formula & symmetry & system & method & remark & result \\
\hline
ScTlTe3 & Cmc21 & - & rVV10 & - & lowest Γ-point phonon frequency excluding acoustic modes (imaginary reported as negative) 18.77 cm⁻¹ \\
Rb2PbSb2 & Ibam, orthorhombic & in the Cs2PbSb2 lattice & HSE06 & without LO-TO splitting & highest phonon wavenumber at q = 0 (without LO–TO splitting) 146 cm⁻¹ \\
Ba2Cu2In & Immm, orthorhombic & in the Ba2Ag2In lattice & LDA & - & DOS within ~0.2 eV of EF 0.734 states/eV per atom \\
Mg6HfO8 & Fm-3m & - & HISS & without LO-TO splitting & highest phonon wavenumber at q = 0 (without LO–TO splitting) 731 cm⁻¹ \\
LuInGa2N4 & P3m1 & - & LDA & - & effective mass of electrons 0.16 mₑ \\
Cu3Sn4 & C2/m, monoclinic & - & PET-OMat-S (machine-learned potential) & - & V/N 20.2 Å³ per atom \\
ScPtLi2 & P4/mmm, tetragonal & at 10 gigapascals & PBEsol+SOC & - & DOS within ~0.2 eV of EF 0.597 states/eV per atom \\
CaMg2H6 & P4/mmm, tetragonal & in the SrMg2H6 lattice & r2SCAN & without LO-TO splitting & highest phonon wavenumber at q = 0 (without LO–TO splitting) 1575 cm⁻¹ \\
In4AlP4Sb & Imm2, orthorhombic & - & PBEsol & - & bulk modulus B0 64 GPa \\
AgGa2AsSe2 & I-4m2, tetragonal & - & HSE06 & - & theoretical electronic band gap 0.91 eV \\
hexagonal C40 titanium disilicide & - & - & PBEsol & without LO-TO splitting & highest phonon wavenumber at q = 0 (without LO–TO splitting) 393 cm⁻¹ \\
YIrCoSi2 & I-4m2, tetragonal & in the CaIrCoSi2 lattice & r2SCAN & - & bulk resistivity at room temperature 14.9 μΩ-cm \\
Fe2NiZnN & P4/mmm, tetragonal & - & r2SCAN & - & V/N 10.8 Å³ per atom \\
YCrF6 & R-3, rhombohedral & in the BiCrF6 lattice & PBEsol & - & maximum spin magnetic moment on a single atom 2.495 μ_B \\
TiHf3B4 & Pmm2, orthorhombic & - & HSEsol+SOC & - & DOS within ~0.2 eV of EF 0.362 states/eV per atom \\
MgHgS2 & R-3m, rhombohedral & - & GLLB-SC & - & effective mass of electrons 0.32 mₑ \\